First-principles data

| formula | case | method | remark | energy required to break the bond at T = 0 K [eV] |
|---|---|---|---|---|
| gas-phase dissociation PhCN → C7H4N (SMILES N#Cc1[c]cccc1) + H | parent molecule: benzonitrile | B2GP-PLYP-D3(BJ)//ωB97X-D3(BJ) | not checked against measurements | 4.84 |
| TaCl5 + NH3 dissociation channel of the isolated TaCl5(NH3) molecule | - | ωB97M-V//ωB97X-D3(BJ) | not checked against measurements | 1.22 |
| the gas-phase dissociation HfF4(OMe2) → HfF4 + Me2O | - | r2SCAN-D4//ωB97X-D3(BJ) | not checked against measurements | 0.89 |
| gas-phase MoS3 fragmenting into MoS2 and atomic sulfur | - | CCSD(T)//ωB97X-D3(BJ) | not checked against measurements; some of this molecule's thresholds have a large triples correction | 4.33 |
| gas-phase RhBr(CO)2 fragmenting into Rh(CO)2 and atomic bromine | - | CCSD(T)//ωB97X-D3(BJ) | not checked against measurements | 3.25 |
| gas-phase dissociation Te2 → Te + Te | parent molecule: ditellurium | ωB97M-V//ωB97X-D3(BJ) | not checked against measurements | 2.15 |
| the gas-phase dissociation AlMe2(OH) → AlMe(OH) + CH3 | - | PBE0-D3(BJ)//ωB97X-D3(BJ) | not checked against measurements | 3.37 |
| gas-phase dissociation RhCp(SMe2) → RhCp + Me2S | - | PBE0-D3(BJ)//ωB97X-D3(BJ) | not checked against measurements; a ground state's spin is unsure | 1.37 |
| CoH(CO)3 + CO dissociation channel of the isolated CoH(CO)4 molecule | - | B2GP-PLYP-D3(BJ)//ωB97X-D3(BJ) | not checked against measurements | 2.25 |
| the gas-phase dissociation Et2S2 → CH3CH2SSCH2CH2 + H | parent molecule: diethyl disulfide | ωB97M-V//ωB97X-D3(BJ) | not checked against measurements | 4.26 |
| gas-phase CF2ClBr fragmenting into CF2Cl and atomic bromine | - | B2GP-PLYP-D3(BJ)//ωB97X-D3(BJ) | not checked against measurements | 2.65 |
| gas-phase Al(SiH3)Cl fragmenting into Al(SiH3) and atomic chlorine | - | r2SCAN-D4//ωB97X-D3(BJ) | not checked against measurements | 4.13 |
| gas-phase LaCl2Br fragmenting into LaCl2 and atomic bromine | - | ωB97M-V//ωB97X-D3(BJ) | not checked against measurements | 4.68 |
| the gas-phase dissociation GaMe2 → GaMe + CH3 | - | r2SCAN-D4//ωB97X-D3(BJ) | not checked against measurements | 1.42 |
| Co(NO)(PH3) + CO dissociation channel of the isolated Co(CO)(NO)(PH3) molecule | - | ωB97M-V//ωB97X-D3(BJ) | not checked against measurements; unsure, as CCSD(T) disagrees; spin-contaminated | 1.33 |
| the gas-phase dissociation SiH2(nBu) → SiH2 + nBu | - | PBE0-D3(BJ)//ωB97X-D3(BJ) | not checked against measurements | 2.76 |
| gas-phase dissociation SiBr(NMe2)2 → Si(NMe2)2 + Br | - | B2GP-PLYP-D3(BJ)//ωB97X-D3(BJ) | not checked against measurements | 2.24 |
| gas-phase dissociation SnH2(NMe2) → SnH2 + NMe2 | - | r2SCAN-D4//ωB97X-D3(BJ) | not checked against measurements | 1.62 |
| gas-phase dissociation nPrNH2 → C2H5 + CH2NH2 | parent molecule: propylamine | PBE0-D3(BJ)//ωB97X-D3(BJ) | not checked against measurements | 3.27 |
| the gas-phase dissociation MoF5(SH) → MoF5 + SH | - | ωB97M-V//ωB97X-D3(BJ) | not checked against measurements | 1.03 |
| gas-phase dissociation TaMe → Ta + CH3 | - | ωB97M-V//ωB97X-D3(BJ) | not checked against measurements; an atom's spin-orbit lowering may be too small | 2.47 |
| the gas-phase dissociation FeF2(CO)3 → FeF(CO)3 + F | - | B2GP-PLYP-D3(BJ)//ωB97X-D3(BJ) | not checked against measurements; a ground state's spin is unsure; spin-contaminated | 3.94 |
| RhF + OH dissociation channel of the isolated RhF(OH) molecule | - | r2SCAN-D4//ωB97X-D3(BJ) | not checked against measurements; an electronic state is unsure | 3.57 |
| gas-phase SiOClBr fragmenting into SiOBr and atomic chlorine | - | r2SCAN-D4//ωB97X-D3(BJ) | not checked against measurements | 4.17 |